PET-OMat-S (machine-learned potential) predicts that Al_Y⁰ in orthorhombic YCu3Al2 [Cmcm] (pure-element reservoirs, 24-atom supercell) has a formation energy of 1.44 eV.
PET-OMat-S (machine-learned potential) predicts that V_Ti⁰ (14-fold site) in hexagonal Ti6CoGa2 [P-62m] (pure-element reservoirs, 27-atom supercell) has a formation energy of 2.54 eV.